Calculated properties

| Compound | Symmetry | Case | Theory | Remark | net spin magnetisation per cell [μB] | Maximum local spin moment [μB] |
|---|---|---|---|---|---|---|
| Ge5SiN8 | Pm | neutral Ge vacancy (site 3 of 5), 28-atom cell | DFT-PBEsol | - | 4 | 0.644 |
| ordered Ge0.5Si0.5O2 | I4_1md, tetragonal | B_Ge defect, 1 out of 6 | SCAN | doubtful | 0.467 | 0.170 |
| ordered In0.5Sc0.5N | Cm, monoclinic | N_i⁰ defect, 36-atom simulation cell | r2SCAN+D3(BJ)-ATM | - | 1 | 0.190 |
| Ga2Na2Se3 | C2/m, monoclinic | Cl_Se defect (site 1 of 2), 1 out of 12 | PBE+D3 | doubtful: the moment doesn't fit the electron count, so bands are partly filled on this k-mesh | 0.875 | 0.301 |
| ordered Cd0.5Hg0.5S0.5Te0.5 | R3m, rhombohedral | Bi_Te defect, 1 out of 7 | DFT-PBE | doubtful | 0.241 | 0.105 |
| BeO2Zn | P3m1, trigonal | Li_Zn defect, 1 out of 9 | mBJ | - | 1 | 0.130 |
| ordered Al0.5Ga0.5N | P-4m2, tetragonal | V_Al⁰ defect, 32-atom simulation cell | DFT-PBEsol | doubtful: the cell, or its vacuum, may be too small for this result | 1 | 0.328 |
| C2HfSi | R3m, rhombohedral | V_Si⁰ defect, 28-atom simulation cell | DFT-PBEsol | doubtful | 0.219 | 0.028 |